First-principles data

Task: estimate the r²SCAN result for fcc Cu bicrystal with an asymmetric 52.2° Σ75 boundary (3 -4 0)∥(2 -11 10) and interstitial N at the boundary (site no. 12 of 90 in order of increasing energy from a machine-learning potential, 1.04 solutes per nm²) (remark: not checked against measurements).
Answer: solute energy relative to that at its most favourable site in bulk Cu (negative values indicate a segregation tendency) -0.65 eV